DFT results

ωB97M-V/SMD//B3LYP-D4 run on the aqueous oxidation of the Ge-Ge bond of Ge(SiH3)2(OH)-GeH3 (a cluster model of SiGe) by HO2⁻, 3 further explicit waters, etchant at 1 mol/L, one-step oxidation (remark: this method missed its lab check; ωB97M-V's barriers for Ge and SiGe are far above those from measured etch rates) finished: gas-phase electronic energy term in the Gibbs free energy barrier ΔG‡ at 25 °C = -67.9 kJ/mol, contribution of implicit solvation to the free energy of activation at 25 °C = 90.8 kJ/mol, zero-point correction to the Gibbs free energy barrier at 25 °C = 3.5 kJ/mol, thermal enthalpy contribution to ΔG‡ at 25 °C = 1.5 kJ/mol, entropy term (-TΔS) of the free energy barrier at 25 °C = 51.7 kJ/mol
B2GP-PLYP-D3(BJ)//ωB97X-D3(BJ) run on gaseous MgCp(NHMe), name: (cyclopentadienyl)(methylamido)magnesium (remark: not checked against measurements) finished: IE_v = 7.57 eV, adiabatic ionization energy (AIE) = 7.31 eV
r2SCAN-D4//ωB97X-D3(BJ) run on reaction AuCl(PH3)(g) → AuCl(g) + PH3(g) (remark: not checked against measurements) finished: ΔE_diss(0 K) = 2.60 eV
transition-state theory on r2SCAN+rVV10 run on amorphous Si3N4 with surface densities of 4.3 NH2 and 4.3 NH per nm², reaction N-H* + HfI4 → N-HfI3* + HI at a full inhibitor layer of acetylacetone (enol) (bound by Hacac + NH2* → C5H7O2* + NH3; 3.4 per nm²), 1.16 nm² slab cell, gas phase at 10 Pa (remark: not checked against measurements; from a constrained structure, not a true saddle; its edge-sharing tetrahedra may be unusually reactive; one patch of a glass that a learned potential made; other bonds change too; the final products' energy is unknown; the slab has a lower form; with estimated vibrations) finished: log₁₀ of the net reaction rate per surface site (s⁻¹) at 150 °C, side reactions ignored = -56.3, log₁₀ of the net reaction rate per surface site (s⁻¹) at 250 °C, side reactions ignored = -44.7, log₁₀ of the net reaction rate per surface site (s⁻¹) at 350 °C, side reactions ignored = -38.0
HSE06 on r2SCAN geometries run on amorphous InGaZnO4 (a-InGaZnO4), In atom (neighbours O at 2.00, 2.06, 2.17, 2.18 and 2.24 Å; nearest metal Zn at 3.09 Å; 4.73 Å from the defect) at an O vacancy holding two H (charge +1; as H2; the missing O was bonded to 2 In and 1 Ga; nearest metals In at 2.1 Å, Ga at 2.3 Å, In at 3.0 Å, Ga at 3.7 Å and Ga at 3.8 Å) (remark: a learned potential made the glass; it may ionize in a larger cell; this form is never the stable one in HSE06) finished: spin-up minus spin-down s-electron count in the atomic PAW sphere = 0.006 electrons, p component of the local spin magnetization in the PAW sphere = 0.000 electrons, atomic d spin population ρd within the PAW radius = 0.000 electrons
r2SCAN+rVV10 run on 0°-aligned H-MoTe2 bilayer undergoing interlayer slip from AbA BcB to AbA CaC, under -1% biaxial strain, stacking listed bottom to top, anions in uppercase (remark: not checked against measurements) finished: formation energy of a shear domain wall within the FK model = 0.844 eV/nm, tensile domain wall energy (Frenkel-Kontorova model) = 1.351 eV/nm, tensile domain wall width (Frenkel-Kontorova model) = 6.17 nm
r2SCAN+rVV10 run on Si(111), with one H on each top Si atom, etch step (*Si)SiCl3 + Cl(g) → *Si• + SiCl4(g) (Cl• breaking the last Si-Si back bond), 1.15 nm² cell (remark: not checked against measurements; without the halogen atom's spin-orbit coupling) finished: reactant adsorption energy before reaction (negative means binding) = -0.33 eV, E_rxn, isolated reactants to isolated products = -1.63 eV, reaction energy before product desorption, relative to the separated reactants = -1.94 eV
ωB97M-V//ωB97X-D3(BJ) run on gaseous Hf(NEt2)2, name: bis(diethylamido)hafnium finished: contribution of hafnium 6s atomic orbitals to the molecular orbital that loses an electron on vertical ionization = 60 %, contribution of hafnium 5d atomic orbitals to the molecular orbital that loses an electron on vertical ionization = 32 %, rms radius of the hole orbital for vertical ionization = 1.9 Å
harmonic transition-state theory on optB88-vdW//rev-vdW-DF2 run on surface step BH3* + F* → BH2* + HF* on the (111) face of iridium (remark: the same calculation in rev-vdW-DF2 missed its lab check on barriers) finished: lg(kf/s⁻¹) at 200 °C, site-normalised, unit coverages = 8.2, lg(kf/s⁻¹) at 300 °C, site-normalised, unit coverages = 9.1, lg(kf/s⁻¹) at 400 °C, site-normalised, unit coverages = 9.7, log10 of the backward rate constant in site⁻¹ s⁻¹ at 300 °C and unit coverages = 8.2
ωB97M-V//ωB97X-D3(BJ) run on gaseous RhH3⁻, anion of: rhodium trihydride finished: multiplicity of the most stable spin state = 2
DFT-r2SCAN run on O-vacancy defect in a-In-Ga-Zn-O of metal composition In:Ga:Zn = 3:1:1 (atomic), number of atoms: 168, sample index: 5 (remark: a learned potential made the glass; not checked against measurements; corrected for the glass's own relaxation) finished: long-range diffusion barrier relative to the most stable site, q = +2 = 0.87 eV
DFT-r2SCAN run on In-doped SiGe (F-43m, 8.7×10²⁰ cm⁻³, 3.7% of Ge sites substituted), non-SOC calculation, ordered alloy host at its undoped r2SCAN lattice constants, periodic neutral impurity array (remark: the same calculation in HSE06 missed its lab check) finished: theoretical Δ(EC − EV) of the pristine host with the same density p of jellium-compensated holes = 0.019 eV, optical mass m_opt with the acceptors replaced by host atoms and jellium at the same hole count = 0.326 m_e, unscreened plasma energy Ep of the host crystal with the same hole density compensated by jellium instead of dopant ions = 1.92 eV
optB88-vdW//rev-vdW-DF2 run on the reaction Ru(C2H5)Cp(CO)2* + O* → Ru(C2H5)Cp(CO)* + CO2* on Ru(0001) (remark: the same calculation in rev-vdW-DF2 missed its lab check; the saddle is only one stage's, and another may be higher; DFT didn't follow the whole path) finished: barrier height from the separately adsorbed reactants = 1.53 eV
scalar-relativistic MP2 run on neutral S atom interacting with a neutral Zr atom in vacuum, zero of energy at infinitely separated atoms, lowest electronic state obtained (remark: not checked against measurements) finished: interatomic potential energy U(r) at r = 0.5 Å = 1213.9 eV, interatomic potential energy U(r) at r = 0.6 Å = 691.6 eV, interatomic potential energy U(r) at r = 0.7 Å = 429.1 eV, interatomic potential energy U(r) at r = 0.8 Å = 278.2 eV, interatomic potential energy U(r) at r = 0.9 Å = 181.2 eV, interatomic potential energy U(r) at r = 1 Å = 117.0 eV
RPBE run on Heusler ScCu2In (remark: not checked against measurements) finished: product of bulk resistivity and electron mean free path, ρ₀λ, for constant mean free path = 13.7 ×10⁻¹⁶ Ω m²
optB88-vdW//rev-vdW-DF2 run on the reaction CHCCHCHC* → CCHCHC* + CH* on Al-terminated γ-TiAl(110) (remark: the same calculation in rev-vdW-DF2 missed its lab check) finished: reaction barrier measured from the adsorbed reactant = 0.46 eV
ωB97M-V//ωB97X-D3(BJ) run on the gas-phase dissociative electron attachment e⁻ + HfFCl3 → HfCl3⁻ + F (remark: not checked against measurements) finished: thermochemical threshold Eth(0 K) = 5.52 eV
r2SCAN ΔSCF on r2SCAN+rVV10 geometries run on gaseous trichloro(methyl)silane (SiMeCl3), C atom (bonded to 3 H and Si), isolated, in vacuum finished: EB(C 1s) (E_vac = 0, calibrated to one experimental line) = 290.89 eV, C 1s binding energy shift relative to C bonded to 4 H in gas-phase CH4 = 0.05 eV, initial-state contribution to the carbon 1s chemical shift from carbon with 4 bonded hydrogen neighbours in CH4 vapour = 0.92 eV, screening contribution to the C 1s binding energy shift with respect to C bound to 4 H atoms in gaseous CH4 = -0.87 eV
HSE06+rVV10 on r2SCAN+rVV10 geometries run on one Mg atom on free-standing pristine monolayer InSe (remark: the same calculation in r2SCAN+rVV10 missed its lab check) finished: depth of the deepest binding site below the free-atom energy (positive if bound) = 0.75 eV
RPBE//r2SCAN+rVV10 run on SiO2 (amorphous, OH surface density 4.1/nm²), etch step (*O)SiF3 + CH3F(g) → *OCH3 + SiF4(g) (CH3F breaking the last Si-O back bond; once the site has reacted with 2 HF), Si center with bond distances of 1.56, 1.57 and 1.57 Å to F and 1.60 Å to O before reaction, 1.60 Å bond cleaved, 1.45 nm² simulation cell (remark: r2SCAN+rVV10 missed its lab check on barriers; one patch of a glass that a learned potential made; one site of one small amorphous model; the surface is metastable, as it has a lower form) finished: E(TS) − E(adsorbed reactants) = 2.31 eV, E(TS) − E(separated reactants) = 2.42 eV, Ea,rev (from adsorbed products) = 2.16 eV, overall activation energy (maximum energy rise from any state to any later state, desorption included) = 2.42 eV
r2SCAN+rVV10 run on one Na atom on free-standing monolayer 1H-MoS2 with Nb in place of one Mo, where it lands finished: net Bader charge of Na = 0.91 e, μ_Na (Hirshfeld) = 0.00 μ_B, net magnetic moment (spin) = 0 μ_B, nearest-neighbour Na–S distance = 2.75 Å, nearest-neighbour Na–Nb distance = 3.57 Å
B3LYP-D4/C-PCM run on aqueous cleavage of the Si-O bond of SiF2-O in the ring SiF2O(SiH2O)3 (a cluster model of SiO2) by HF, associative pathway, 3 additional explicit waters, etchant concentration 1 mol/L (remark: this method missed its lab check) finished: rise in G at 25 °C evaluated between the same two points as the ωB97M-V barrier = 56.1 kJ/mol
ωB97M-V/C-PCM//B3LYP-D4 run on Si-N bond breaking by H2O, with assistance from H3PO4, in the water-solvated Si(CH2SiH3)(OH)2-NHSiH3 cluster model of SiCN, associative pathway, 3 additional explicit waters, etchant concentration 1 mol/L (remark: this method missed its lab check; ωB97M-V's Si-N barriers are far below those from measured etch rates) finished: activation free energy at 25 °C (largest rise from the reactants or any earlier minimum) = 45.5 kJ/mol, log10(k_Eyring/s⁻¹) per bond at 25 °C with 1 mol/L etchant = 4.8
B2GP-PLYP-D3(BJ)//ωB97X-D3(BJ) run on dissociative electron ionisation of an isolated GeH2(CF3) molecule giving neutral GeH(CF3), H⁺ and 2 outgoing electrons (remark: not checked against measurements) finished: thermochemical threshold Eth(0 K) = 15.84 eV